Calculated properties

Si–O bond scission by aqueous HF in the presence of H3O⁺ for the SiH(OSiH3)2–OSiH3 cluster model of hydrogen silsesquioxane (HSQ), associative mechanism, 3 additional explicit waters, preformed etchant complex at 1 mol/L by ωB97M-V/SMD//B3LYP-D4 (remark: this method missed its lab check; in ωB97M-V/SMD it lies below a neighboring minimum, so is no barrier from that side) → free energy of the second transition state (Si–O bond breaking) relative to the isolated reactants at 25 °C 49.0 kJ mol⁻¹
the aqueous cleavage of the Si-O bond of Si(OSiH3)F2-OSiH3 (a cluster model of SiO2) by HF with acetic acid, 3 further explicit waters, etchant at 1 mol/L, its parts already together, associative path by PBE0-D3(BJ)/SMD//B3LYP-D4 (remark: this method missed its lab check; in ωB97M-V/SMD it lies below a neighboring minimum, so is no barrier from that side) → Gibbs free energy of TS2 (Si–O bond cleavage with H transfer) relative to the separated reactants at 25 °C 45.0 kJ mol⁻¹
Si-N bond-breaking reaction of the SiON model cluster Si(OSiH3)2(NH2)-NHSiH3 by acid hydrolysis with H3O⁺ as the aqueous etchant, 1 M etchant, 3 more waters treated explicitly, associative channel by PBE0-D3(BJ)/SMD//B3LYP-D4 (remark: this method missed its lab check; in ωB97M-V/SMD it lies below a neighboring minimum, so is no barrier from that side) → relative Gibbs energy of TS2 (hydrogen transfer, 25 °C, separated reactants as zero) 7.1 kJ mol⁻¹
the aqueous cleavage of the Si-N bond of Si(NHSiH3)2(OH)-NHSiH3 (a cluster model of silicon nitride) by water (helped by NH4⁺), 3 further explicit waters, etchant at 1 mol/L, associative path by ωB97M-V/SMD//B3LYP-D4 (remark: this method missed its lab check; in ωB97M-V/SMD it lies below a neighboring minimum, so is no barrier from that side) → free energy of the second transition state (Si–N bond breaking) relative to the isolated reactants at 25 °C 36.1 kJ mol⁻¹
Si-Si bond cleavage by aqueous HF2⁻ at SiH2-SiH2 in the SiH2(SiH2)4 ring cluster model of amorphous silicon, 1 M etchant, 3 more waters treated explicitly, associative channel by LC-ωPBE-D3(BJ)/SMD//B3LYP-D4 (remark: this method missed its lab check; no saddle was found, so a constrained structure stands in for it; in ωB97M-V/SMD it lies below a neighboring minimum, so is no barrier from that side) → Gibbs free energy of TS2 (Si–Si bond cleavage) relative to the separated reactants at 25 °C 103.2 kJ mol⁻¹
the aqueous cleavage of the Si-N bond of SiH-NH at a corner of the cage Si4(NH)6, whose other corners bear H (a cluster model of silicon nitride) by HF2⁻, 3 further explicit waters, etchant at 1 mol/L, associative path by ωB97M-V/SMD//B3LYP-D4 (remark: this method missed its lab check; in ωB97M-V/SMD it lies below a neighboring minimum, so is no barrier from that side) → free energy of the second transition state (Si–N bond breaking) relative to the isolated reactants at 25 °C -37.4 kJ mol⁻¹
the aqueous cleavage of the Zr-N bond of Zr(OH)3-NHZr(OH)3 (a cluster model of the oxidised surface of a nitride of Zr) by HCl, 3 further explicit waters, etchant at 1 mol/L, its parts already together, a path on which the metal first binds the new group by ωB97M-V/C-PCM//B3LYP-D4 (remark: this method missed its lab check; no saddle was found, so a constrained structure stands in for it; includes the metal's uptake of water; the metal may hold too few waters; forms with a further bridge, which can be much lower, were left out) → free energy of the second transition state (Zr–N bond breaking) relative to the isolated reactants at 25 °C -171.3 kJ mol⁻¹
neutral Si–O bond hydrolysis in Si(OH)F2–OSiH3 (SiO2 cluster model) in water, associative route in pure H₂O, 3 explicit waters in addition to the reactants by PBE0-D3(BJ)/SMD//B3LYP-D4 (remark: this method missed its lab check; in ωB97M-V/SMD it lies below a neighboring minimum, so is no barrier from that side) → relative Gibbs energy of TS2 (hydrogen transfer, 25 °C, separated reactants as zero) 25.5 kJ mol⁻¹
cleavage of the Si–N bond of the silicon nitride cluster model Si(NH2)(OH)2-NHSiH3 by HF in aqueous solution, 1 M etchant, 3 more waters treated explicitly, associative channel by ωB97M-V/SMD//B3LYP-D4 (remark: this method missed its lab check; in ωB97M-V/SMD it lies below a neighboring minimum, so is no barrier from that side) → relative Gibbs energy of TS2 (hydrogen transfer, 25 °C, separated reactants as zero) 14.1 kJ mol⁻¹, Gibbs free energy of TS3 (2 H transfers) relative to the separated reactants at 25 °C 13.8 kJ mol⁻¹
acid hydrolysis of the Si–N bond in the silicon nitride cluster model Si(NH2)2F-NH2 by H3O⁺ in aqueous solution, 1 M etchant, 3 more waters treated explicitly, associative channel by ωB97M-V/SMD//B3LYP-D4 (remark: this method missed its lab check; in ωB97M-V/SMD it lies below a neighboring minimum, so is no barrier from that side) → relative Gibbs energy of TS2 (hydrogen transfer, 25 °C, separated reactants as zero) -15.3 kJ mol⁻¹, Gibbs free energy of TS3 (2 H transfers) relative to the separated reactants at 25 °C -20.1 kJ mol⁻¹
the aqueous cleavage of the Si-N bond of Si(NH2)2-NH in the ring Si(NH2)2NH(SiH2NH)2 (a cluster model of silicon nitride) by H3PO4, 3 further explicit waters, etchant at 1 mol/L, associative path by LC-ωPBE-D3(BJ)/SMD//B3LYP-D4 (remark: this method missed its lab check; in ωB97M-V/SMD it lies below a neighboring minimum, so is no barrier from that side) → relative Gibbs energy of TS2 (hydrogen transfer, 25 °C, separated reactants as zero) -31.6 kJ mol⁻¹
HF-induced splitting of Si(GeH3)(OH)2-GeH3 (SiGe model cluster) at its Si–Ge bond under aqueous conditions, 1 M etchant, 3 more waters treated explicitly, associative channel by ωB97M-V/C-PCM//B3LYP-D4 (remark: this method missed its lab check; the vibrations don't confirm a saddle) → free energy of the second transition state (Si–Ge bond breaking) relative to the isolated reactants at 25 °C 56.9 kJ mol⁻¹
aqueous cleavage of the Si-O bond of SiF2-O in the ring SiF2O(SiH2O) (a cluster model of strained SiO2) by acid hydrolysis with H3O⁺, 1 M etchant, 3 more waters treated explicitly, associative channel by PBE0-D3(BJ)/SMD//B3LYP-D4 (remark: this method missed its lab check; in ωB97M-V/SMD it lies below a neighboring minimum, so is no barrier from that side; probably too high, as the hydronium must stay beside the bond) → G_rel of the second TS (Si–O bond rupture with 2 H transfers, 25 °C, isolated reactants = 0) -6.2 kJ mol⁻¹
F⁻-induced Si–Ge bond scission in the SiGe model cluster SiH2F-GeH3 in water, 1 M etchant, 3 more waters treated explicitly, associative channel by r2SCAN-D4/SMD//B3LYP-D4 (remark: this method missed its lab check; in ωB97M-V/SMD it lies below a neighboring minimum, so is no barrier from that side) → free energy of the second transition state (formation of the Si–O bond) relative to the isolated reactants at 25 °C 38.2 kJ mol⁻¹
the aqueous cleavage of the Si-N bond of Si(NH2)3-NH2 (a cluster model of silicon nitride) by HF with H3PO4, 3 further explicit waters, etchant at 1 mol/L, its parts already together, associative path by ωB97M-V/C-PCM//B3LYP-D4 (remark: this method missed its lab check; in ωB97M-V/SMD it lies below a neighboring minimum, so is no barrier from that side) → relative Gibbs energy of TS2 (hydrogen transfer, 25 °C, separated reactants as zero) -69.5 kJ mol⁻¹
the aqueous cleavage of the Si-N bond of Si(NH2)3-NHSiH3 (a cluster model of silicon nitride) by H2SO4, 3 further explicit waters, etchant at 1 mol/L, its parts already together, associative path by ωB97M-V/SMD//B3LYP-D4 (remark: this method missed its lab check; in ωB97M-V/SMD it lies below a neighboring minimum, so is no barrier from that side) → relative Gibbs energy of TS2 (hydrogen transfer, 25 °C, separated reactants as zero) -50.1 kJ mol⁻¹, G(TS5) − G(separated reactants) for H transfer at 25 °C -80.0 kJ mol⁻¹, Gibbs energy of the sixth transition state relative to the separated reactants (H transfer, 25 °C) -76.1 kJ/mol
the aqueous oxidation of the Si-H bond of Si(SiH3)(OH)2-H (a cluster model of silicon) by peracetic acid, 3 further explicit waters, etchant at 1 mol/L, multistep oxidation by LC-ωPBE-D3(BJ)/SMD//B3LYP-D4 (remark: this method missed its lab check; in ωB97M-V/SMD it lies below a neighboring minimum, so is no barrier from that side) → relative Gibbs energy of TS2 (hydrogen transfer, 25 °C, separated reactants as zero) 51.2 kJ mol⁻¹
acid hydrolysis of the Si–N bond in the silicon nitride cluster model Si(NH2)F2-NHSiH3 by H3O⁺ in aqueous solution, 1 M etchant, 3 more waters treated explicitly, associative channel by DLPNO-CCSD(T)/CBS//B3LYP-D4 plus ωB97M-V/SMD solvation (remark: this method missed its lab check; in ωB97M-V/SMD it lies below a neighboring minimum, so is no barrier from that side) → relative Gibbs energy of TS2 (hydrogen transfer, 25 °C, separated reactants as zero) -8.1 kJ mol⁻¹
the aqueous cleavage of the Si-Ge bond of Si(GeH3)(OH)2-GeH3 (a cluster model of SiGe) by NH3, 3 further explicit waters, etchant at 1 mol/L, associative path by ωB97M-V/C-PCM//B3LYP-D4 (remark: this method missed its lab check; in ωB97M-V/SMD it lies below a neighboring minimum, so is no barrier from that side; the vibrations don't confirm a saddle) → free energy of the second transition state (Si–Ge bond breaking) relative to the isolated reactants at 25 °C 71.0 kJ mol⁻¹
HF-mediated Si–O bond cleavage of Si(OH)3-OH in water, no further explicit waters, etchant at 1 mol/L, associative path by LC-ωPBE-D3(BJ)/SMD//B3LYP-D4 (remark: this method missed its lab check; in ωB97M-V/SMD it lies below a neighboring minimum, so is no barrier from that side) → free energy of the second transition state (Si–O bond breaking) relative to the isolated reactants at 25 °C 7.6 kJ mol⁻¹
aqueous-phase hydrolysis of the Ge-O linkage by H3O⁺ in the GeCl2(OH)-OGeH3 cluster representing GeO2, 1 M etchant, 3 more waters treated explicitly, associative channel by ωB97M-V/C-PCM//B3LYP-D4 (remark: this method missed its lab check; in ωB97M-V/SMD it lies below a neighboring minimum, so is no barrier from that side) → relative Gibbs energy of TS2 (hydrogen transfer, 25 °C, separated reactants as zero) 54.9 kJ mol⁻¹, Gibbs free energy of TS3 (H transfer) relative to the separated reactants at 25 °C 50.6 kJ mol⁻¹
aqueous cleavage of the Si-N bond of Si(SiH3)(NH2)2-NHSiH3 (a cluster model of silicon-rich nitride) by F⁻, 1 M etchant, 3 more waters treated explicitly, associative channel by LC-ωPBE-D3(BJ)/SMD//B3LYP-D4 (remark: this method missed its lab check; in ωB97M-V/SMD it lies below a neighboring minimum, so is no barrier from that side) → relative Gibbs energy of TS2 (hydrogen transfer, 25 °C, separated reactants as zero) 67.5 kJ mol⁻¹
H2F3⁻-induced splitting of the B–O bond in the borosilicate glass model B(OH)2-OSi(OH)3 under aqueous conditions, 1 M etchant, 3 more waters treated explicitly, associative channel by r2SCAN-D4/SMD//B3LYP-D4 (remark: this method missed its lab check; in ωB97M-V/SMD it lies below a neighboring minimum, so is no barrier from that side) → relative Gibbs energy of TS2 (hydrogen transfer, 25 °C, separated reactants as zero) 5.2 kJ mol⁻¹
wet chemical oxidation of the In-Sb bond in InSb (cluster model In(OH)2(H2O)-SbH2) by aqueous H2O2, 3 more waters included explicitly, 1 mol dm⁻³ etchant, oxidation proceeds stepwise by ωB97M-V/SMD//B3LYP-D4 (remark: this method missed its lab check; probably too high, as this functional overestimates saddles with a long O-O bond; includes the metal's uptake of water; the metal may hold too few waters) → relative Gibbs energy of TS2 at 25 °C (forming Sb–O, breaking In–Sb and O–O, transferring H, separated reactants = 0) 112.1 kJ mol⁻¹
aqueous cleavage of the Si-N bond of Si(NH2)2F-NHSiH3 (a cluster model of silicon nitride) by acetic acid, 1 M etchant, 3 more waters treated explicitly, associative channel by LC-ωPBE-D3(BJ)/SMD//B3LYP-D4 (remark: this method missed its lab check; in ωB97M-V/SMD it lies below a neighboring minimum, so is no barrier from that side) → relative Gibbs energy of TS2 (hydrogen transfer, 25 °C, separated reactants as zero) -7.6 kJ mol⁻¹, G(TS5) − G(separated reactants) for H transfer at 25 °C -17.3 kJ mol⁻¹
the aqueous cleavage of the Ge-S bond of Ge(OH)3-SGeH3 (a cluster model of sulfur-passivated germanium) by HCl, 3 further explicit waters, etchant at 1 mol/L, its parts already together, associative path by ωB97M-V/C-PCM//B3LYP-D4 (remark: this method missed its lab check; in ωB97M-V/SMD it lies below a neighboring minimum, so is no barrier from that side) → free energy of the second transition state (Ge–S bond breaking) relative to the isolated reactants at 25 °C 61.7 kJ mol⁻¹
wet chemical oxidation of the Ge-S bond in GeS2 (cluster model GeH2(OH)-SGeH3) by aqueous Br2, 3 more waters included explicitly, 1 mol dm⁻³ etchant, oxidation proceeds stepwise by r2SCAN-D4/SMD//B3LYP-D4 (remark: this method missed its lab check; the vibrations don't confirm a saddle) → Gibbs energy of the second transition state relative to the separated reactants (Ge-O forms and Ge-S breaks, 25 °C) -4.6 kJ/mol
Si(OSiH3)(OH)2–OSiH3 + H2O (aqueous Si–O cleavage assisted by H3PO4, SiO2 cluster model), 1 M etchant, 3 more waters treated explicitly, associative channel by PBE0-D3(BJ)/SMD//B3LYP-D4 (remark: this method missed its lab check; in ωB97M-V/SMD it lies below a neighboring minimum, so is no barrier from that side) → G(TS2, 2 H transfers) − G(separated reactants) at 25 °C 74.9 kJ mol⁻¹, Gibbs free energy change from the isolated reactants to the third transition state (coupled Si-O cleavage and H transfer) at 25 °C 80.7 kJ mol⁻¹
aqueous cleavage of the Si-O bond of Si(CH(CH3)2)(OH)2-OSiH3 (a cluster model of a low-k film or a silane's monolayer) by water (helped by H3PO4), 1 M etchant, 3 more waters treated explicitly, associative channel by ωB97M-V/C-PCM//B3LYP-D4 (remark: this method missed its lab check; in ωB97M-V/SMD it lies below a neighboring minimum, so is no barrier from that side) → Gibbs free energy of TS2 (Si–O bond cleavage with H transfer) relative to the separated reactants at 25 °C 90.7 kJ mol⁻¹
HF-induced splitting of Ge(OH)3-SnH3 (GeSn model cluster) at its Ge–Sn bond under aqueous conditions, 1 M etchant, 3 more waters treated explicitly, associative channel by LC-ωPBE-D3(BJ)/SMD//B3LYP-D4 (remark: this method missed its lab check; the vibrations don't confirm a saddle) → free energy of the second transition state (Ge–Sn bond breaking) relative to the isolated reactants at 25 °C 144.6 kJ mol⁻¹
the aqueous cleavage of the Si-Ge bond of SiH(GeH3)(SiH3)-GeH3 (a cluster model of SiGe) by HF2⁻, 3 further explicit waters, etchant at 1 mol/L, associative path by LC-ωPBE-D3(BJ)/SMD//B3LYP-D4 (remark: this method missed its lab check; no saddle was found, so a constrained structure stands in for it) → free energy of the second transition state (Si–Ge bond breaking) relative to the isolated reactants at 25 °C 114.3 kJ mol⁻¹
hydrolysis of the Si–Cl bond of SiCl2(OH)-Cl in water, associative route in pure H₂O, 3 explicit waters in addition to the reactants by DLPNO-CCSD(T)/CBS//B3LYP-D4 plus ωB97M-V/SMD solvation (remark: this method missed its lab check; in ωB97M-V/SMD it lies below a neighboring minimum, so is no barrier from that side) → relative Gibbs energy of TS2 (hydrogen transfer, 25 °C, separated reactants as zero) 22.5 kJ mol⁻¹